[r2SCAN+rVV10] bare, unpassivated (-111) surface of the monoclinic polymorph of ZrO2, C atom (in C2H3O2; bonded to 2 O and C) of reacted acetic acid (split into C2H3O2 (on Zr) and H (on O)), 0.75 nm⁻² coverage (remark: other products may be lower): smallest bonded C–O distance = 1.26 Å, C-O bond length (max) = 1.27 Å, length of the C–C bond = 1.50 Å, Δz above the uppermost heavy atom of the adsorbate-free surface = 1.5 Å
[r2SCAN+rVV10] clean Mo(110) surface, C atom (bonded to 2 O and C, and to Mo of the surface) of intact adsorbed EtCOOH, 0.89 nm⁻² coverage: smallest bonded C–O distance = 1.44 Å, C-O bond length (max) = 1.45 Å, length of the C–C bond = 1.50 Å, C(adsorbate)-Mo(surface) bond distance = 2.17 Å, Δz above the uppermost heavy atom of the adsorbate-free surface = 2.1 Å
[r2SCAN+rVV10] bare amorphous InGaZnO4, C atom (bonded to 2 O, and to O of the surface) of intact adsorbed CO2, coverage 0.86 per nm² (remark: one small patch, and a learned potential made the glass; a bond of the surface opens): smallest bonded C–O distance = 1.26 Å, C-O bond length (max) = 1.31 Å, C(adsorbate)-O(surface) bond distance = 1.30 Å, Δz above the uppermost heavy atom of the adsorbate-free surface = 0.1 Å
[r2SCAN+rVV10] amorphous Al2O3 with a surface OH density of 7.2 nm⁻², C atom (in a molecule with no bond to the surface; bonded to 2 O and C) of intact adsorbed CF3COOH, 0.90 nm⁻² coverage (remark: one small patch, and a learned potential made the glass; the surface is metastable, as it has a lower form; at best metastable, as a reacted form is lower): smallest bonded C–O distance = 1.22 Å, C-O bond length (max) = 1.27 Å, length of the C–C bond = 1.55 Å, Δz above the uppermost heavy atom of the adsorbate-free surface = 0.1 Å
[r2SCAN+rVV10] CH3-terminated amorphous SiO2 (4.1 Si-CH3 nm⁻²), C atom (in a molecule with no bond to the surface; bonded to 2 O and C) of intact adsorbed CF3COOH, 0.69 nm⁻² coverage (remark: one small patch, and a learned potential made the glass): smallest bonded C–O distance = 1.20 Å, C-O bond length (max) = 1.32 Å, length of the C–C bond = 1.54 Å, Δz above the uppermost heavy atom of the adsorbate-free surface = -1.1 Å
[r2SCAN+rVV10] (2×1)-reconstructed Si(100) surface with each dimer atom capped by one H, C atom (in C3H6O2; bonded to 2 O and C, and to Si of the surface) of reacted EtCOOH (inserted into a surface Si-Si bond), 0.85 nm⁻² coverage (remark: other products may be lower): smallest bonded C–O distance = 1.41 Å, C-O bond length (max) = 1.42 Å, length of the C–C bond = 1.53 Å, C(adsorbate)-Si(surface) bond distance = 1.95 Å, Δz above the uppermost heavy atom of the adsorbate-free surface = 1.5 Å
[r2SCAN+rVV10] clean (001)-oriented C54 TiSi2 surface, C atom (bonded to 2 O and C, and to Si of the surface) of intact adsorbed acetic acid, 0.64 nm⁻² coverage (remark: the thin slab distorts; the surface is metastable, as it has a lower form): smallest bonded C–O distance = 1.42 Å, C-O bond length (max) = 1.48 Å, length of the C–C bond = 1.50 Å, C(adsorbate)-Si(surface) bond distance = 1.98 Å, Δz above the uppermost heavy atom of the adsorbate-free surface = 1.7 Å
[r2SCAN+rVV10] (-111)-oriented monoclinic HfO2 after surface hydroxylation (2.3 × 10¹⁴ terminal and 2.3 × 10¹⁴ bridging OH groups/cm²), C atom (bonded to 2 O and C) of intact adsorbed EtCOOH, 0.76 nm⁻² coverage (remark: at best metastable, as a reacted form is lower): smallest bonded C–O distance = 1.25 Å, C-O bond length (max) = 1.28 Å, length of the C–C bond = 1.50 Å, Δz above the uppermost heavy atom of the adsorbate-free surface = 1.5 Å
[r2SCAN+rVV10] bare bixbyite Y2O3(111), C atom (in C2H3O2; bonded to 2 O and C) of reacted acetic acid (split into C2H3O2 (on Y) and H (on O)), coverage 0.52 per nm² (remark: other products may be lower): smallest bonded C–O distance = 1.25 Å, C-O bond length (max) = 1.29 Å, length of the C–C bond = 1.50 Å, Δz above the uppermost heavy atom of the adsorbate-free surface = 1.4 Å
[r2SCAN+rVV10] OH/H-terminated Si0.5Ge0.5(100) (OH on Si and H on Ge of each dimer, alternating sides along the row), C atom (in CO2; bonded to 2 O, and to Ge of the surface) of reacted CO2 (inserted into a surface Ge-Si bond), 0.82 nm⁻² coverage (remark: one random arrangement of the alloy; other products may be lower): smallest bonded C–O distance = 1.21 Å, C-O bond length (max) = 1.35 Å, C(adsorbate)-Ge(surface) bond distance = 2.00 Å, Δz above the uppermost heavy atom of the adsorbate-free surface = -0.2 Å